Q: What does GGA-PBE give for Ag6O2ClI (P4/mmm)?
A: The formation energy is -0.1 eV/atom.

Task: estimate the rev-vdW-DF2 result for Ge2Ga2Te5 (P-3m1).
Answer: lattice parameter a 4.131 Å, ρ_calc 6.280 g/cm^3 and mean distance to the closest neighbouring atom 2.843 Å